According to transition-state theory on rev-vdW-DF2//r²SCAN+rVV10, the reaction Cl* + H* → HCl(g) (recombinative desorption) at two neighbouring top atoms (Si-Cl and Si-H) on otherwise H-covered Si(111) (1.15 nm² cell) (remark: r2SCAN+rVV10 missed its lab check on barriers; the saddle may be that of another motion) has a log10(k/s⁻¹) at 400 °C of -7.2, a log10(k/s⁻¹) at 600 °C of -2.2, a log10(k/s⁻¹) at 800 °C of 0.9 and a log10(k/s⁻¹) at 1000 °C of 3.1.